Computed values

crystal & symmetry & case & functional & remark & result \\
\hline
low-density a-InGaZnO4 (ρ = 4.75 g/cm³) & - & O atom (neighbours Ga at 1.84 Å (which has 4 O), In at 2.10 Å (4 O), In at 2.15 Å (6 O); 2.65 Å from the defect) at an O vacancy (charge 0; the missing O was bonded to 1 In, 1 Ga and 2 Zn; nearest metals Zn at 2.1 Å, Ga at 2.2 Å, In at 2.3 Å, Zn at 2.4 Å and Zn at 3.0 Å) & LAK with a full core hole on r2SCAN geometries & such values missed their lab check; a learned potential made the glass & chemical shift of the O K absorption edge onset vs. the same atom with the defect absent 0.15 eV; O K-edge XAS spectral centroid relative to that of the same atom in the absence of the defect 0.15 eV \\
amorphous SiO2 with 4.1 OH per nm² & - & reaction [C2H3O2]* + HfCp(NMe2)3 → NMe2* + [C2H3O2]Hf(C5H5)(NMe2)2 (HfCp(NMe2)3 = (cyclopentadienyl)tris(dimethylamido)hafnium) at a full inhibitor layer of acetic acid (bound by AcOH + OH* → C2H3O2* + H2O; 3.4 per nm²), 1.45 nm² cell, gas at 10 Pa & transition-state theory on ωB97M-V//r2SCAN+rVV10 & not checked against measurements; an unconfirmed saddle; one patch of a glass that a learned potential made; the separated products may be too high; the slab has a lower form; with estimated vibrations & lg(r_net / s⁻¹) per site, competing pathways excluded, T = 150 °C -5.7; lg(r_net / s⁻¹) per site, competing pathways excluded, T = 250 °C -5.6; lg(r_net / s⁻¹) per site, competing pathways excluded, T = 350 °C -5.5 \\
monoclinic HfO2 & P21/c & interstitial H next to interstitial H, charge 0, C1 symmetry & HSE06 at r2SCAN's lattice & - & length of the defect's H-H bond 0.745 Å \\
the reaction cyclo[CH2CHCHCHCHCH]* → C6H6* + H* on Ru(0001) & - & - & harmonic transition-state theory on rev-vdW-DF2 & this method missed its lab check on barriers & 200 °C forward rate constant, log10(k/s⁻¹) 9.4; 300 °C forward rate constant, log10(k/s⁻¹) 10.1; 400 °C forward rate constant, log10(k/s⁻¹) 10.6; base-10 logarithm of the per-site reverse rate constant in s⁻¹ at 300 °C and unit coverages 3.1 \\
otherwise H-covered Si(001)-2×1 & - & band of the bend of GeH bonded to Ge and two Si (the higher in wavenumber of 2 such; one mode per cell) at the reacting site after the step H2O(g) → OH* + H* (at the two atoms of one dimer (bare Ge and bare Ge)), 2.4 nm² cell & DFT (PBEsol) & not checked against measurements; the product may have lower forms & out-of-plane IR intensity per cell 0.0 km/mol \\
cubic gallium monophosphide & - & Mg_Ga-H_i, most stable geometry for each charge state & HSE06 hybrid DFT & the pair may not be bound; not checked against measurements & change in defect formation energy at -1.5% volumetric strain under hydrostatic deformation, charge state -2, Fermi level at the VBM 77 meV; change in defect formation energy at +1.5% volumetric strain under hydrostatic deformation, charge state -2, Fermi level at the VBM -82 meV; change in defect formation energy at -2% biaxial strain in the (001) plane, most favorable orientation, charge state -2, Fermi level at the VBM -70 meV; change in defect formation energy at +2% biaxial strain in the (001) plane, most favorable orientation, charge state -2, Fermi level at the VBM -413 meV; ΔE_form (-1% strain, uniaxial stress ∥ [110], q = -2, E_F at VBM, most stable orientation) -119 meV; ΔE_form (+1% strain, uniaxial stress ∥ [110], q = -2, E_F at VBM, most stable orientation) -115 meV \\